ωB97M-V//ωB97X-D3(BJ) gives loss of CF3⁺ from gaseous Si(CF3)F2⁺ to leave neutral SiF2 (remark: not checked against measurements) a dissociation energy at 0 K of 1.44 eV.